Within r2SCAN meta-GGA, an N dangling bond (backed by two Si) with O in place of the N near the interface of Si4O5N2 on Si(001) (4.5 Å into the a-Si4O5N2 from interface 2) (remark: one site in one model; not checked against measurements) is found to have a passivation reaction energy (negative if exothermic) exchanging atoms with O2 molecules and N2 molecules (Fermi level at mid-gap of Si) of -4.09 eV.

an N dangling bond (backed by three Al) with O in place of the N near the interface of Al2O3 on Al0.25Ga0.75N(0001) (1.3 Å into the Al0.25Ga0.75N from interface 2, the N face, (000-1), of Al0.25Ga0.75N against Al2O3) was studied in HSE06 hybrid DFT (remark: one site in one model; not checked against measurements), where its passivation reaction energy (negative if exothermic) exchanging atoms with O2 molecules and N2 molecules (Fermi level at mid-gap of Al0.25Ga0.75N) equals -4.55 eV.

Within HISS, an N dangling bond (backed by two Si) with O in place of the N near the interface of nitrided SiO2 on Si0.75Ge0.25(110) strained to Si (d_int = 0.2 Å (in Si0.75Ge0.25, from interface #2)) (remark: one site in one model; the defect moves or rebonds away from this site; not checked against measurements) is found to have a passivation reaction energy (negative if exothermic) exchanging atoms with O2 molecules and N2 molecules (Fermi level at mid-gap of Si0.75Ge0.25) of -3.76 eV.

Within r2SCAN meta-GGA, an N dangling bond (backed by two Ga and one Al) with O in place of the N near the interface of SiO2 on the polar faces of Al0.25Ga0.75N (1.1 Å deep in Al0.25Ga0.75N, interface 2, N-face (000-1) Al0.25Ga0.75N/SiO2) (remark: one site in one model; not checked against measurements) is found to have a passivation reaction energy (negative if exothermic) exchanging atoms with O2 molecules and N2 molecules (Fermi level at mid-gap of Al0.25Ga0.75N) of -4.30 eV.